{"compound": "CdPb2As2", "space_group": "R-3m, rhombohedral", "method": "rev-vdW-DF2", "electronic density of states near the Fermi level (within about 0.2 eV) [states/eV per atom]": 0.292}
{"compound": "Lu2NbPO8", "space_group": "P-42m", "method": "DFT (LDA)", "conduction-band effective mass [m_e]": 2.14}
{"compound": "vanadium(V) oxide", "space_group": "P-1, triclinic", "system": "-2% [100] uniaxial strain", "method": "rVV10", "lattice parameter b [Å]": 6.643, "density [g/cc]": 3.321, "first-shell O bond distance (max.) [Å]": 2.027, "average lateral strain [%]": 0.295, "lab value": "unstrained V2O5 (rhombic, Pmmn): density 3.357 g/cm³ (291 K)"}
{"compound": "HfZr4Au", "space_group": "P4/mmm, tetragonal", "method": "DFT-HSE06", "elastic tensor component C33 [GPa]": 141.3, "elastic tensor component C44 [GPa]": 70.13, "polycrystalline Poisson's ratio ν (Hill average)": 0.300, "polycrystalline P-wave velocity [km s⁻¹]": 4.292, "transverse sound velocity vt of the polycrystalline aggregate [km s⁻¹]": 2.296, "θD from elastic constants [K]": 271.9}
{"compound": "TaV2Mo5", "space_group": "I4/mmm, tetragonal", "system": "at the lattice parameters of TaNb2Mo5", "method": "DFT-r2SCAN", "lowest optical phonon frequency at Γ (imaginary shown as negative) [1/cm]": 122.9}
{"compound": "LaScS2", "space_group": "P4/mmm", "method": "DFT-HSE06", "θD from elastic constants [K]": 345.8}
{"compound": "niobium gallium carbide", "space_group": "R-3m, rhombohedral", "method": "PET-OMAD-S (machine-learned potential)", "relative energy vs. the R3m polymorph [meV per atom]": 37.91}
{"compound": "Sc2RuPt", "space_group": "P4/mmm, tetragonal", "system": "(100)-plane biaxial strain: +1%", "method": "SOGGA", "remark": "without LO-TO splitting", "highest-frequency Γ mode without LO–TO splitting [1/cm]": 331}
{"compound": "Ga3P2N", "space_group": "P3m1, trigonal", "method": "DFT-r2SCAN", "calculated band gap [eV]": 0.00}
{"compound": "Mg2ZnCdPt2O8", "space_group": "Imm2, orthorhombic", "system": "+1% [010] uniaxial strain", "method": "DFT-PBEsol", "calculated smallest direct gap [eV]": 0.956}
{"compound": "YGaN2", "space_group": "P-4m2", "method": "PBEsol on HSE06 bands + spin-orbit coupling", "remark": "doubtful", "one-third of the trace of the electron mobility tensor at 300 K [cm²/Vs]": 640.0, "basal-plane electron mobility at 300 K [cm²/Vs]": 635.1, "longitudinal electron mobility (parallel to stress, 300 K) [cm²/Vs]": 635.1, "mean electron mobility transverse to the applied stress at 300 K [cm²/Vs]": 642.5}
{"compound": "LaAgO2", "space_group": "P63/mmc, hexagonal", "method": "SevenNet-0 (machine-learned potential)", "heat of formation [eV atom⁻¹]": -2.24}